| compound | case | functional | remark | result |
|---|---|---|---|---|
| the reaction CH3C(O)CHCHCHCH* + O* → CH3C(O)CHCHCHC* + OH* on Rh(211) | - | rev-vdW-DF2 | not checked against measurements | surface reaction energy ΔE, each adsorbate in its own cell -0.71 eV |
| HCO(ads) → CH(ads) + O(ads) on Al-terminated Al3Ti(110) | - | r2SCAN+rVV10//rev-vdW-DF2 | not checked against measurements | surface reaction energy ΔE, each adsorbate in its own cell -2.11 eV |
| the reaction (EtCp)* → cyclo[C(CHCH3)CHCHCHCH]* + H* on Ru(0001) | - | RPBE//rev-vdW-DF2 | not checked against measurements | surface reaction energy ΔE, each adsorbate in its own cell -0.48 eV |
| reaction NiCp(NO)* → Ni(NO)* + (Cp)* on Si-terminated NiSi2(111) | - | optB88-vdW//rev-vdW-DF2 | this method puts whole depositions too far uphill | surface reaction energy ΔE, each adsorbate in its own cell 0.14 eV |
| reaction Al(CH3CH(CH2)CH3)2(N(CH3)2)* → Al(CH3CH(CH2)CH3)2* + N(CH3)2* on Al-terminated γ-TiAl(110) | - | optB88-vdW//rev-vdW-DF2 | this method puts whole depositions too far uphill | surface reaction energy ΔE, each adsorbate in its own cell 0.10 eV |
| the reaction AlCl3* → AlCl2* + Cl* on Al-terminated Al3Ta(110) | - | RPBE//rev-vdW-DF2 | this method puts whole depositions too far uphill | surface reaction energy ΔE, each adsorbate in its own cell 0.39 eV |
| the reaction cyclo[CCH(O)CCHCHCH]* → CCHCHCHCCHO* on Mo(111) | - | RPBE//rev-vdW-DF2 | not checked against measurements | surface reaction energy ΔE, each adsorbate in its own cell -0.37 eV |
| a-Al2O3 with an OH site density of 7.2 sites/nm² | reaction HfCp(OMe)3 → Hf(C5H5)(OMe)2* + OMe* (HfCp(OMe)3 = (cyclopentadienyl)trimethoxohafnium), 1.11 nm² of surface per supercell | ωB97M-V//r2SCAN+rVV10 | not checked against measurements; one patch of a glass that a learned potential made; the slab has a lower form | energy of the adsorbed products relative to the separated reactants -1.99 eV |
| elementary step HCOOH* + iPr-amd* → HCOO* + HiPr-amd* over Cu(111) | HiPr-amd: N,N'-diisopropylacetamidine, iPr-amd: N,N'-diisopropylacetamidinate | RPBE//rev-vdW-DF2 | not checked against measurements | surface reaction energy ΔE, each adsorbate in its own cell -0.71 eV |
| reaction Ni(iPr-amd)2* + H* → Ni(iPr-amd)* + HiPr-amd* on Al/Ni-terminated NiAl(110) | HiPr-amd: N,N'-diisopropylacetamidine, iPr-amd: N,N'-diisopropylacetamidinate | r2SCAN+rVV10//rev-vdW-DF2 | this method puts whole depositions too far uphill | surface reaction energy ΔE, each adsorbate in its own cell -0.97 eV |
| Al(C2H5)2F* dissociation into Al(C2H5)F* and C2H5* on the Al/Rh-terminated RhAl(110) surface | - | r2SCAN+rVV10//rev-vdW-DF2 | this method puts whole depositions too far uphill | surface reaction energy ΔE, each adsorbate in its own cell 0.00 eV |
| cleavage of bromine from surface-bound SiHBr2, with SiHBr and Br both staying adsorbed, on C54-TiSi2(111) terminated by silicon | - | rev-vdW-DF2 | not checked against measurements | surface reaction energy ΔE, each adsorbate in its own cell -0.15 eV |
| stepped silicon (001)-(2×1) surface, rebonded SB edge structure, all other surface sites capped by H | reaction GeH2(g) → GeH2* (addition to dangling bonds; the Ge atom bridges the two sites) at the two atoms of the upper terrace's last dimer (bare Si and bare Si), slab model with a 4.73 nm² lateral cell | HSE06-D3(BJ)//r2SCAN+rVV10 with a CCSD(T) cluster correction | not checked against measurements | energy of reaction, from isolated reactants to product -2.92 eV |
| (0001) surface of β-Si3N4 covered by 6.0 NH2 and 6.0 NH per nm² | reaction Hf-N-H* + TaCl5 → Hf-N-TaCl4* + HCl (next cycle's ligand exchange; following N-H* + HfCl4 → N-HfCl3* + HCl and then N-HfCl3* + NH3 → N-HfCl2(NH2)* + HCl and then N-HfCl2(NH2)* + NH3 → N-HfCl(NH2)2* + HCl and then N-HfCl(NH2)2* + NH3 → N-Hf(NH2)3* + HCl; the grafted Hf is bonded to one N and two NH2 of the surface), slab model with a 1.50 nm² lateral cell | r2SCAN+rVV10 | not checked against measurements | reaction energy ΔE, separated reactants → separated products -0.87 eV; energy of the separated products relative to the separated reactants, at the best site found -1.41 eV; reaction energy ΔE, separated reactants → adsorbed products (before desorption) -2.61 eV; desorption energy E_des (gaseous product) 1.74 eV |
| reaction Ir(EtCp)* → Ir* + (EtCp)* on Ir(111) | - | RPBE//rev-vdW-DF2 | this method puts whole depositions too far uphill | surface reaction energy ΔE, each adsorbate in its own cell 1.47 eV |
| amorphous HfO2 with 6.7 OH per nm² | reaction HfCl4 → HfCl3* + Cl* at a full inhibitor layer of butylamine (bound by BuNH2 + OH* → C4H10N* + H2O; 4.2 per nm²), less one molecule per cell,, 1.19 nm² cell | rev-vdW-DF2//r2SCAN+rVV10 | not checked against measurements; one patch of a glass that a learned potential made | energy of the adsorbed products relative to the separated reactants -1.53 eV |
| a-WO3 with 4.1 OH/nm² (W native oxide model) | reaction O-H* + MoO2Br2 → O-MoOBr2(OH)*, 1.46 nm² of surface per supercell | HSE06-D3(BJ)//r2SCAN+rVV10 | not checked against measurements; includes a surface proton's move; one patch of a glass that a learned potential made | reaction energy to the adsorbed products relative to the separated reactants (annealed surface) -0.75 eV |
| dried non-crystalline SiO2 featuring exposed, strained Si sites and free OH groups at an areal density of 1.4 nm⁻² | reaction HfCl4 → HfCl3* + Cl* at a full inhibitor layer of aniline (bound by aniline → C6H6N* + H*; 1.4 per nm²), 1.45 nm² of surface per supercell | ωB97M-V//r2SCAN+rVV10 | not checked against measurements; one patch of a glass that a learned potential made; the slab has a lower form | energy of the adsorbed products relative to the separated reactants -0.64 eV |
| reaction Al(acac)(CH3)2* → Al(CH3)2* + acac* on Al-terminated RuAl(100) | acac: acetylacetonate | RPBE//rev-vdW-DF2 | this method puts whole depositions too far uphill | surface reaction energy ΔE, each adsorbate in its own cell 1.30 eV |
| phosphosilicate glass with one P to eight Si (modelled as Si32P4O74) | reaction P=O + H2O → P(OH)-OH of one molecule with one P=O bond, at one 1.45 Å bond picked for a low transition state, with the attacked P bonded to 4 O, and the double bond's O to 1 P | rev-vdW-DF2 on r2SCAN+rVV10 geometries | the same calculation in r2SCAN+rVV10 missed its lab check on reaction energies; the glass is a bond-switching model | energy change on reaction, starting from the free gas and the gas-free glass (negative when favoured) -0.05 eV |
| CHCHCCC* dissociation into CHCHC* and C2* on the Ni/Si-terminated NiSi(111) surface | - | optB88-vdW//rev-vdW-DF2 | not checked against measurements | surface reaction energy ΔE, each adsorbate in its own cell -0.10 eV |
| Al(111) with a terrace H density of 0.9 per nm² | etch step *AlH + *H → AlH2(g) (the Al is an adatom, and takes H from the terrace), periodic surface cell, 1.10 nm² in area | RPBE//r2SCAN+rVV10 | not checked against measurements; the initial surface has a lower form | reaction energy excluding product desorption -0.67 eV |
| formation of HBr* and Zn* from ZnBr* and H* on W(110) | - | r2SCAN+rVV10//rev-vdW-DF2 | this method puts whole depositions too far uphill | surface reaction energy ΔE, each adsorbate in its own cell 2.20 eV |
| MgSiO3 (amorphous) | reaction Mg-O + HF → Mg-F + H-O of one molecule with one Mg-O bond, one representative scissile bond (2.03 Å), attacked Mg centre bound to 5 O, leaving-group O bound to 1 Si and 2 Mg at 121° and 124° to the scissile bond | r2SCAN on r2SCAN+rVV10 geometries | the same calculation in r2SCAN+rVV10 missed its lab check on reaction energies; a learned potential made the glass; other bonds change too; the search is unsure in glasses with a metal; the molecule falls apart with no barrier; the attacked bond doesn't fully break | energy change on reaction, starting from the free gas and the gas-free glass (negative when favoured) -0.50 eV |
| CH3NCC(CH2)O* → CH3NC* + CH2CO* over Ni-terminated δ-Ni2Si (100) (b < a < c) | - | optB88-vdW//rev-vdW-DF2 | not checked against measurements | surface reaction energy ΔE, each adsorbate in its own cell 0.16 eV |
| Si0.5Ge0.5(001)-(2×1) at the Si in-plane lattice parameter (ε = −2.0%), otherwise clean | reaction GeH2* → GeH* + H* (decomposition of an adsorbed fragment; the group's H moves to a surface Ge atom that is bonded to its site) bridging neighbouring atoms of two dimers in one row (Si and Si), slab model with a 2.36 nm² lateral cell | r2SCAN+rVV10 | not checked against measurements; a state with two lone dangling bonds may have a lower, spin-polarized form; one random arrangement of the alloy; other bonds change too | reaction energy -0.22 eV |
| bare Co(0001) | reaction C4H9S* + H2O → BuSH + OH* at a full inhibitor layer of butanethiol (bound by BuSH → C4H9S* + ½ H2; 6.1 per nm²), 1.47 nm² cell | r2SCAN+rVV10 | this method missed its lab check on layers' densities and losses | energy of the adsorbed products relative to the separated reactants 0.99 eV; overall reaction energy, separated reactants to separated products 1.96 eV; desorption energy E_des of the gas-phase product 0.97 eV |
| Ge(001)-2x1:H | reaction H* + H* → H2(g) (recombinative desorption) at the two atoms of one dimer (Ge-H and Sn-H), slab model with a 2.56 nm² lateral cell | RPBE//r2SCAN+rVV10 | not checked against measurements; the surface rearranged as it relaxed | reaction energy ΔEr to the isolated products 0.49 eV; surface reaction energy excluding product desorption 0.52 eV; desorption energy E_des (gaseous product) -0.03 eV |
| reaction of adsorbed Mo(NH)Cl2 with adsorbed H to produce adsorbed Mo(NH)Cl and HCl on the Mo/N-terminated (001) surface of β-Mo2N | - | rev-vdW-DF2 | this method puts whole depositions too far uphill | surface reaction energy ΔE, each adsorbate in its own cell 1.62 eV |
| decomposition of the PO adsorbate to O and P adatoms on mixed Al/Ir-terminated IrAl(110) | - | rev-vdW-DF2 | not checked against measurements | surface reaction energy ΔE, each adsorbate in its own cell 0.00 eV |
| CH3CH(CH3)NC(CH2)NCH(CH3)CH3(a) → CH3CH(CH3)NCCH2(a) + CH3CH(CH3)N(a) at the Si-terminated CoSi2(111) surface | - | optB88-vdW//rev-vdW-DF2 | not checked against measurements | surface reaction energy ΔE, each adsorbate in its own cell -0.02 eV |
| Ta(NH3)Cl2* → TaCl2* + NH3* on the N-terminated ε-TaN(10-11) surface | - | rev-vdW-DF2 | this method puts whole depositions too far uphill | surface reaction energy ΔE, each adsorbate in its own cell -0.47 eV |